We ran PBEsol on Sc7Zr11HgB34Bi (space group P3m1) and found that its heat of formation is -0.98 eV/atom. We ran r2SCAN on NaCu5V2O12 (space group Pn-3) and found that its heat of formation is -1.37 eV/atom. When ZrGa3 (space group I4/mmm) is calculated with r2SCAN, the heat of formation is -0.50 eV/atom. When RaBi2Te4 (space group R-3m) is calculated with r2SCAN+rVV10, the heat of formation is -0.69 eV/atom. We ran HSE06 on FeIn2CrO6 (space group Ibca) and found that its heat of formation is -1.79 eV/atom. We ran r2SCAN+U on KNiBO3 (space group P2_13) and found that its heat of formation is -2.04 eV/atom. We ran HSE06+D3 on CdAs2 (space group I4_122) and found that its heat of formation is -0.07 eV/atom. Experimentally, CdAs2 (I4122) has a formation enthalpy of -4.2 kcal/mol, or -0.0607 eV/atom (298 K). We ran HSE06 on ZnSiP2 (space group Pca2_1) and found that its heat of formation is -0.39 eV/atom. When ZnSiP2 (I-42d) is measured, the formation enthalpy is -123.9 kJ/mol.